compound; space group; theory; calculated lowest direct band-gap energy E_dir [eV]
orthorhombic TeOF2; Pca21, #29; HSE06+D3(BJ); 4.729
cubic Cs2NaAlBr6; Fm-3m, #225; DFT (r2SCAN); 3.280